Simulation summary

- gas-phase dissociative ionization e⁻ + TaF5(NCMe) → TaF5 + MeCN⁺ + 2 e⁻, NCMe: acetonitrile: B2GP-PLYP-D3(BJ)//ωB97X-D3(BJ) (remark: not checked against measurements) thermochemical threshold energy at 0 K 13.10 eV
- the gas-phase ion-pair formation e⁻ + nPrNH2 → nPr⁺ (rearranged) + NH2⁻ + e⁻, parent molecule: propylamine: ωB97M-V//ωB97X-D3(BJ) (remark: not checked against measurements) thermochemical threshold energy at 0 K 10.02 eV
- Cl-atom loss on electron ionization of gaseous ZrCl3(O2CH) (products: ZrCl2(O2CH)⁺ + Cl + 2 e⁻): PBE0-D3(BJ)//ωB97X-D3(BJ) (remark: not checked against measurements) thermochemical threshold energy at 0 K 11.67 eV
- gas-phase DEA reaction AsOBr3 + e⁻ → AsOBr2⁻ + Br: B2GP-PLYP-D3(BJ)//ωB97X-D3(BJ) (remark: not checked against measurements) thermochemical threshold energy at 0 K -2.01 eV
- gas-phase DEA reaction HfCl2 + e⁻ → HfCl⁻ + Cl: CCSD(T)//ωB97X-D3(BJ) (remark: not checked against measurements; spin-contaminated) thermochemical threshold energy at 0 K 4.78 eV
- ion-pair production in the gas phase (e + AlH3(C2H4) → C2H4⁺ + AlH3⁻ + e): B2GP-PLYP-D3(BJ)//ωB97X-D3(BJ) (remark: not checked against measurements) thermochemical threshold energy at 0 K 10.41 eV
- gas-phase ion-pair formation e⁻ + BBr3(OMe2) → BBr2(OMe2)⁺ + Br⁻ + e⁻: ωB97M-V//ωB97X-D3(BJ) (remark: not checked against measurements) thermochemical threshold energy at 0 K 6.08 eV
- gas-phase dissociative ionization e⁻ + Hf(MeCp)2Me(OMe) → Hf(MeCp)2(OMe) + CH3⁺ + 2 e⁻: PBE0-D3(BJ)//ωB97X-D3(BJ) (remark: not checked against measurements) thermochemical threshold energy at 0 K 12.68 eV
- gas-phase dissociative ionization e⁻ + c-C4HF7 → C4HF6⁺ (SMILES F[C]1C(F)C(F)(F)C1(F)F) + F + 2 e⁻, parent molecule: heptafluorocyclobutane: PBE0-D3(BJ)//ωB97X-D3(BJ) thermochemical threshold energy at 0 K 14.26 eV
- gas-phase dissociative electron attachment e⁻ + SiMeBr3 → SiBr3 + CH3⁻: CCSD(T)//ωB97X-D3(BJ) (remark: not checked against measurements) thermochemical threshold energy at 0 K 3.80 eV
- dissociative attachment process e + BeCl2 → Cl⁻ + BeCl in the gas phase: r²SCAN-D4//ωB97X-D3(BJ) (remark: not checked against measurements) thermochemical threshold energy at 0 K 1.87 eV
- the gas-phase dissociative ionization e⁻ + PCl3 → PCl2 + Cl⁺ + 2 e⁻: ωB97M-V//ωB97X-D3(BJ) (remark: not checked against measurements) thermochemical threshold energy at 0 K 16.31 eV